Simulation summary

Within MS2, MgPt6Sn (space group P4/mmm) (on the lattice of MgPt6Al) is found to have a DOS within ~0.2 eV of E_F of 0.613 states/eV per atom.

Ta4NbW (space group C2/m) (biaxially strained by +1.6% in the (010) plane) was studied in r2SCAN meta-GGA, where its DOS within ~0.2 eV of E_F equals 1.132 states/eV per atom, its elastic strain energy equals 8.563 meV/atom and its avg. in-plane stress (+ = tension) equals 4.468 GPa.

ScTiPt2 (space group P4/mmm) (at the lattice parameters of ScTiNi2) was studied in v2-sregTM, where its DOS within ~0.2 eV of E_F equals 0.991 states/eV per atom and its average electron speed at the Fermi level equals 4.458 10⁵ m/s.

Within WC, SnSi7 (space group P3m1) (-2.4% uniaxial strain along [1-100], other dimensions held) is found to have a DOS within ~0.2 eV of E_F of 0.103 states/eV per atom.

ZrTiN2 (space group P-6m2) was studied in DFT-LDA, where its DOS within ~0.2 eV of E_F equals 0.267 states/eV per atom and its average electron speed at the Fermi level equals 4.385 10⁵ m/s.

Within r²SCAN+SOC, Zr4CN3 (space group R-3m) (P = 3 GPa) is found to have a DOS within ~0.2 eV of E_F of 0.292 states/eV per atom.

Mg2HgN2 (space group I4/mmm) was studied in revTPSS, where its DOS within ~0.2 eV of E_F equals 0.216 states/eV per atom.

Within HSE06 hybrid DFT, BaHfP2 (space group R-3m) is found to have a DOS within ~0.2 eV of E_F of 0.084 states/eV per atom.